With r2SCAN, we obtain for trigonal TlSn4 intermetallic in P-3m1, #164 a net moment of 0.00 μB/atom.

Calculations on Bi3Nb3TeO14 in R3 with HSE06 yield a theoretical band gap of 2.81 eV.

With r2SCAN+U, we obtain for the (21-31) surface plane of rhombohedral yttrium nickel zirconium oxide (Y4Ni3ZrO14) in R-3m, #166 (spin polarization neglected) (remark: may be polar) a surface energy of 1.64 J/m2.

Calculations on hexagonal WB2S4 in P6_3/mmc, #194 with HSE06 yield a theoretical band gap of 2.16 eV.

With r2SCAN, we obtain for monoclinic Pt6AsS11 in P2/m, #10 (remark: without scattering by electrons) a lattice thermal conductivity along a at 300 K by the Boltzmann equation in r2SCAN of 33.40 W/(m K), a lattice thermal conductivity along b at 300 K by the Boltzmann equation in r2SCAN of 85.82 W/(m K), a lattice thermal conductivity along c at 300 K by the Boltzmann equation in r2SCAN of 8.48 W/(m K), a mean lattice thermal conductivity with one isotope of each element at 300 K by the Boltzmann equation in r2SCAN of 44.71 W/(m K) and a lattice thermal conductivity in its best direction at 300 K by the Boltzmann equation in r2SCAN of 85.82 W/(m K).

With HSE06, we obtain for schiavinatoite (NbBO4) (temperature: 300) a lattice thermal conductivity in its best direction at 300 K by the Boltzmann equation in HSE06 of 49.43 W/(m K), a mean lattice thermal conductivity with one isotope of each element at 300 K by the Boltzmann equation in HSE06 of 40.71 W/(m K), a share of the heat-carrying phonons' scattering that is by four-phonon collisions at 300 K by the Boltzmann equation in HSE06 of 2.5 %, a free path beyond which half of the heat is carried at 300 K by the Boltzmann equation in HSE06 of 110.3 nm, a lattice thermal conductivity along a at 300 K by the Boltzmann equation in HSE06 of 36.06 W/(m K) and a lattice thermal conductivity along b at 300 K by the Boltzmann equation in HSE06 of 36.06 W/(m K).

Calculations on CsRbZn2MnTe4 in Ima2 with r2SCAN+rVV10 yield an energy of formation of -0.85 eV/atom.

With r2SCAN, we obtain for hexagonal Sc3P2S in P6_3/mmc, #194 (spin-orbit: if heavy) a phonon-limited resistivity at 300 K along the best direction in r2SCAN, with any correction for spin-orbit coupling of 11.91 μΩ cm, a ratio of the highest to the lowest resistivity by direction in r2SCAN, with any correction for spin-orbit coupling of 9.45, a phonon-limited resistivity at 77 K by Ziman's formula in r2SCAN, with any correction for spin-orbit coupling of 1.37 μΩ cm, a rise of the phonon-limited resistivity with temperature at 300 K in r2SCAN, with any correction for spin-orbit coupling of 0.409 % per K, a Drude lifetime of the electrons at 300 K in r2SCAN, with any correction for spin-orbit coupling of 25.4 fs and a plasma energy in r2SCAN of 3.37 eV.

With PBEsol, we obtain for cubic zirconium niobium nitride (ZrNb3N3) in Pm-3m, #221 a density of 8.07 g/cm³, an energy above competing phases of 60 meV/atom and a states at Fermi level of 0.41 per eV per atom.

Calculations on monoclinic NaTaWSi4O14 in Pc, #7 with HSE06 yield a theoretical band gap of 4.36 eV.

Calculations on rhombohedral NF3 in R3m, #160 with the Bethe-Salpeter equation for an X-ray absorption spectrum (on r2SCAN's bands) yield a cross-section at the first peak of the F K edge by the Bethe-Salpeter equation of 4.79 Mb.

Calculations on Ti3GeC2 MAX phase with r2SCAN yield a bulk modulus of 188 GPa. Experimentally, Ti3GeC2 (P63/mmc) has a bulk modulus of 179 GPa (anvil cell compression).

With r2SCAN, we obtain for orthorhombic hafnium tantalum oxide (Hf2Ta2O9) in Pma2, #28 a density of 7.91 g/cm³, an energy above competing phases of 29 meV/atom and a cohesive energy of 7.56 eV/atom.

With r2SCAN's bands fitted to HSE06's (with spin-orbit coupling), we obtain for monoclinic Zn2Sn2AsP3 in C2, #5 a band gap of the bands used, in HSE06 with spin-orbit coupling of 1.37 eV.

With r2SCAN, we obtain for monoclinic HgCd3GeTe6 in Cc, #9 (temperature: 300) a lattice thermal conductivity along c at 300 K by the Boltzmann equation in r2SCAN of 0.43 W/(m K).

With rev-vdW-DF2, we obtain for Pb3AuSbS5 in Cm a volume of 25.7 Å³/atom.